| Crystal | Symmetry | Theory | Result |
|---|---|---|---|
| tetragonal RhLiSiO4 | P4122, tetragonal | DFT (PBEsol) | computed Eg^dir 2.03 eV |
| rhombohedral TaTiC2 | R-3m, rhombohedral | r2SCAN+rVV10 | net spin moment 0.00 μB/atom |
| orthorhombic LaPbO2Cl | Cmcm, orthorhombic | DD-r2SCANH with spin-orbit coupling | Eg^dir − Eg (DD-r2SCANH) 0.50 eV |
| orthorhombic vanadous chloride (VCl2) | Pbcn, orthorhombic | DFT (r2SCAN) | net spin moment 0.00 μB/atom |